Simulation summary

- TiSi(10-10) surface [P63/mmc, hexagonal], 11.8 Å thick: r2SCAN electronic density of states near the Fermi level (within about 0.2 eV) 0.435 states/eV per atom